{"compound": "Ti3ZnC", "space_group": "Pm-3m", "method": "HSE06", "average volume per atom [Å³/atom]": 14.2}
{"compound": "GeNb3C3Sn", "space_group": "Pmm2", "method": "rVV10", "average volume per atom [Å³/atom]": 17.5}
{"compound": "CsH2I", "space_group": "Pmmn", "method": "PBEsol+D3", "average volume per atom [Å³/atom]": 29.4}
{"compound": "AuRhS2", "space_group": "R-3m", "method": "SevenNet-l3i5 (machine-learned potential)", "average volume per atom [Å³/atom]": 19.6}